First-principles data

Q: What does DFT-r2SCAN give for Sc2Nb3Ge3 [Amm2]?
A: The enthalpy of formation is -0.70 eV per atom.

Task: estimate the r2SCAN+rVV10 result for Sc3AsTe3 [P21/m].
Answer: G-modulus 33 GPa and Young's modulus E 81 GPa

Q: What does the study of a defect (r2SCAN+rVV10, against HSE06's band edges, with one trapped carrier's self-interaction removed) give for Au vacancy in CsAuTe [Pmma]?
A: The defect formation energy for a midgap Fermi level, minimized over the allowed atomic chemical potentials is 0.33 eV.

Q: What does DFT-r2SCAN give for Lu2H3As3O9 [Pnma]?
A: The V/N is 11.7 Å^3/atom.

Q: What does DFT-r2SCAN give for Mn3Co4Ga [I4/mmm]?
A: The enthalpy of formation is -0.16 eV per atom.

Task: estimate the the study of a defect (r2SCAN, against HSE06's band edges) result for a Sb atom occupying a Se lattice site in ordered Al2CSe0.5S0.5 [I-4].
Answer: defect formation energy for a midgap Fermi level, minimized over the allowed atomic chemical potentials 2.56 eV

Q: What does r2SCAN+rVV10 give for Sc3CuAl3Ge2 [P-62m]?
A: The magnetization M is 0.00 μ_B/atom.

Task: estimate the DFT-r2SCAN result for tetragonal tungsten bronze Ba3Ta5O15(210) surface.
Answer: γ_surf 1.24 J m⁻²

Q: What does the study of a defect (r2SCAN+rVV10, along one configuration coordinate) give for In on Mg's site in NiAs-type MgTe [P63/mmc]?
A: The full width at half height of the defect luminescence band at room temperature is 0.28 eV and the total Huang-Rhys (HR) factor of the defect centre is 13.7.

Q: What does DFT-r2SCAN give for Hf15AuC8N8 [P1]?
A: The calculated density is 13.08 g/cm³, the E_compound − E_competing phases is 127 meV/atom, the cohesion energy is 7.56 eV per atom and the D(EF) is 0.19 per eV per atom.

Task: estimate the DFT-HSE06 result for Li16BeFe8B7O32 [C2].
Answer: calculated density 3.18 g/cm³ and E_compound − E_competing phases 59 meV/atom

Q: What does DFT-r2SCAN give for ZrMoN2(110) surface [Pnma]?
A: The work function Φ is 3.57 eV.

Task: estimate the DFT-r2SCAN result for Re2FeSi(011) surface [Imm2].
Answer: γ_surf 2.56 J m⁻²

Task: estimate the DFT-HSE06 result for ordered Sr0.125Ca0.875TiO3 [I-4m2].
Answer: V/N 11.2 Å^3/atom

Task: estimate the r2SCAN+rVV10 result for Bi2InS4I [C2/m].
Answer: enthalpy of formation -0.56 eV per atom

Task: estimate the DFT-r2SCAN result for NbIn31P32 [P-43m].
Answer: V/N 25.7 Å^3/atom

Task: estimate the DFT-r2SCAN result for Sc3MgPt2 [Pmc21].
Answer: G-modulus 21 GPa and Young's modulus E 59 GPa

Task: estimate the DFT-r2SCAN result for ordered CuIn0.5Al0.5S2(101) surface [I-4].
Answer: γ_surf 0.54 J m⁻²

Task: estimate the DFT-r2SCAN result for Li4F3 [P4/mmm] (remark: the magnetic order is undecided).
Answer: largest atom-resolved magnetic moment 0.07 μ_B, magnetisation μ0M 0.08 T and magnitude of the spin polarisation of the Fermi-level density of states 18 %

Q: What does DFT-r2SCAN give for Hf4NbN4 [I4/m]?
A: The G-modulus is 152 GPa and the Young's modulus E is 380 GPa.

Q: What does DFT-r2SCAN give for CeRuRh(010) surface [Imma]?
A: The work function Φ is 3.15 eV.

Task: estimate the DFT-r2SCAN result for Heusler Ni2VAl.
Answer: bulk modulus B0 201 GPa

Task: estimate the RPA, on RPBE's structures result for the (001) surface of SrRuB [P4/nmm].
Answer: CO adsorption energy (RPA) -1.07 eV

Q: What does DFT-r2SCAN give for Er5P4Se [R-3m]?
A: The calculated density is 7.77 g/cm³, the E_compound − E_competing phases is 11 meV/atom and the D(EF) is 0.19 per eV per atom.